Q: What does DFT (r2SCAN) give for Pb2Al6SnSi6O24 (space group P-3)?
A: The ΔE vs. competing phases is 21 meV per atom.

Q: What does DFT (r2SCAN) give for Zn$_{8}$Sc$_{3}$Ti$_{10}$Ta$_{3}$O$_{40}$ (space group Pm, monoclinic)?
A: The ΔE$_{f}$ is -2.92 eV atom⁻¹.

Q: What does the study of a defect (r2SCAN, against HSE06's band edges) give for H in an interstitial position in wurtzite-stannite Cu$_{2}$CdGeS$_{4}$ (space group Pmn2$_{1}$, orthorhombic)?
A: The defect formation energy at mid-gap under the most favorable growth conditions is 1.70 eV.

Task: estimate the DFT (r2SCAN) result for the (112) surface of Cs$_{3}$W$_{2}$Si$_{2}$N$_{8}$ (space group P$\bar{4}$m2, tetragonal).
Answer: work function φ 3.79 eV

Task: estimate the DFT (r2SCAN) result for SrZrN2 (space group R-3m).
Answer: volume 14.6 Å³ per atom

Task: estimate the r2SCAN+rVV10 result for Bi$_{3}$V$_{2}$Br$_{4}$ (space group P$\bar{1}$, triclinic).
Answer: net magnetization 0.00 μB/atom

Task: estimate the DFT (r2SCAN) result for stishovite (SiO2) (space group P42/mnm).
Answer: E$_{ST}$ (hole) 0.03 eV and STH level depth 0.91 eV

Task: estimate the DFT (r2SCAN) result for Gd$_{3}$SbO$_{7}$ (space group Cmcm, orthorhombic).
Answer: volume 13.7 Å³ per atom

Q: What does DFT (r2SCAN) give for LaMgAgAs$_{2}$ (space group P3m1, trigonal)?
A: The theoretical density is 5.86 g/cm3 and the cohesive energy (E$_{coh}$) is 3.88 eV atom⁻¹.

Q: What does DFT (r2SCAN) give for the (010) surface of CrGaB (space group Cmcm)?
A: The work function φ is 4.45 eV.

Task: estimate the r2SCAN+rVV10 result for GeOsS (space group Pmn21).
Answer: bulk modulus K 175 GPa

Task: estimate the DFT (r2SCAN) result for the (11$\bar{2}$0) surface of LuBi$_{3}$O$_{6}$ (space group R$\bar{3}$, rhombohedral).
Answer: ionization energy 4.73 eV

Task: estimate the DFT (r2SCAN) result for KTlLa$_{4}$O$_{4}$Te$_{3}$ (space group P4/mmm, tetragonal).
Answer: theoretical density 6.36 g/cm3, ΔE vs. competing phases 46 meV per atom, cohesive energy (E$_{coh}$) 5.51 eV atom⁻¹ and DOS at E$_{F}$ 0.11 per eV per atom

Q: What does DFT (r2SCAN) give for TaFeGe (space group F$\bar{4}$3m, cubic)?
A: The volume is 15.8 Å³ per atom.

Task: estimate the r2SCAN+U result for MgV2Si4O10(OH)F (space group P-1).
Answer: volume 11.7 Å³ per atom

Q: What does DFT (r2SCAN) give for KCuZnTiS$_{4}$ (space group Ama2, orthorhombic)?
A: The ΔE$_{f}$ is -1.18 eV atom⁻¹.

Task: estimate the r2SCAN+rVV10 result for Sr2B2N3I (space group P21).
Answer: theoretical density 3.62 g/cm3, ΔE vs. competing phases 114 meV per atom and cohesive energy (E$_{coh}$) 5.42 eV atom⁻¹

Task: estimate the r2SCAN+D4 result for the (20-21) surface of SbTe2 (space group P-3m1).
Answer: work function φ 4.78 eV

Q: What does r2SCAN+rVV10 give for BiSnTe$_{3}$ (space group R3m, rhombohedral)?
A: The volume is 33.2 Å³ per atom.

Q: What does r2SCAN+rVV10 give for NaB3C2N2 (space group Pm)?
A: The calculated minimum vertical gap between the valence and conduction bands is 2.07 eV.

Q: What does DFT (r2SCAN) give for BeCo$_{2}$O$_{4}$ (space group Fd$\bar{3}$m, cubic)?
A: The volume is 8.1 Å³ per atom.

Task: estimate the DFT (r2SCAN) result for Gd$_{16}$MnSi$_{7}$O$_{40}$ (space group P1, triclinic).
Answer: calculated band-gap energy 1.26 eV

Q: What does DFT (r2SCAN) give for Sc3HfC2 (space group R-3m) (remark: the magnetic order is undecided)?
A: The net magnetization is 0.00 μB/atom.

Q: What does r2SCAN+rVV10 give for AgIrTe$_{4}$ (space group P2/m, monoclinic)?
A: The theoretical density is 8.49 g/cm3, the ΔE vs. competing phases is 29 meV per atom, the cohesive energy (E$_{coh}$) is 3.64 eV atom⁻¹ and the DOS at E$_{F}$ is 0.27 per eV per atom.

Q: What does DFT (r2SCAN) give for BeAl$_{2}$C$_{2}$ (space group P6$_{3}$/mmc, hexagonal)?
A: The G-modulus is 149 GPa and the Young's modulus is 350 GPa.

Q: What does r2SCAN+rVV10 give for Li$_{2}$MgSnSe$_{4}$ (space group Aem2, orthorhombic)?
A: The ΔE$_{f}$ is -1.08 eV atom⁻¹.

Task: estimate the DFT (r2SCAN) result for the (100) surface of Pb$_{15}$Zr$_{16}$O$_{45}$(TeO$_{3}$) (space group C2, monoclinic).
Answer: surface energy per unit area 0.91 J/m^2

Task: estimate the DFT (r2SCAN) result for the (0001) surface of ScAlO$_{3}$ (space group R$\bar{3}$, rhombohedral).
Answer: r2SCAN energy change on adsorption of CH$_{4}$ without dissociation -0.34 eV

Task: estimate the DFT (r2SCAN) result for GdAl$_{23}$GeSi$_{5}$O$_{48}$ (space group Pm, monoclinic).
Answer: ΔE$_{f}$ -3.15 eV atom⁻¹

Q: What does r2SCAN+rVV10 give for Cd2SF2 (space group P42/nmc)?
A: The theoretical density is 5.47 g/cm3, the ΔE vs. competing phases is 39 meV per atom and the cohesive energy (E$_{coh}$) is 3.29 eV atom⁻¹.

Task: estimate the DFT (r2SCAN) result for W$_{2}$Ni$_{15}$GaSb$_{2}$ (space group R$\bar{3}$m, rhombohedral).
Answer: theoretical density 10.91 g/cm3, ΔE vs. competing phases 90 meV per atom, cohesive energy (E$_{coh}$) 4.73 eV atom⁻¹ and DOS at E$_{F}$ 0.64 per eV per atom

Q: What does DFT (r2SCAN) give for a neutral N-site vacancy in Be$_{3}$NbN$_{3}$ (space group P$\bar{6}$m2, hexagonal) (N-rich)?
A: The formation enthalpy is 4.23 eV.